Crystal	System	Theory	Remark	Result
amorphous HfO<sub>2</sub> surface at a coverage of 6.7 OH per nm²	surface O atom (bonded to Hf, and to Si of the adsorbate; accepting an H bond from O; level with the adsorbate-free surface's top heavy atom) beside reacted SiMe2Cl2 (split into C2H6ClSi (on O) and Cl (on Hf)), coverage = 0.84/nm2	r2SCAN+rVV10	one small patch, and a learned potential made the glass; other products may be lower	O–Hf bond length 2.10 Å; oxygen–silicon bond distance to the adsorbate 1.63 Å; H···A distance as acceptor A in O–H···A 1.46 Å
OH-terminated amorphous SiO<sub>2</sub> (4.1 OH nm⁻²)	gain peak (mostly the O-H stretch of hydrogen-bonded OH bonded to Si; the lower in wavenumber of 2 such) in the infrared difference spectrum (after less before, reacting groups only, field normal to the surface, 20 cm-1 line width) of the step O-H* + Si(nPr)(OMe)3 → O-Si(OMe)3* + C3H8, cell area 1.5 nm²	r2SCAN+rVV10	such values missed their lab check in r2SCAN+rVV10; one small patch, and a learned potential made the glass; the product may have lower forms	band position (harmonic approximation) 3368 cm-1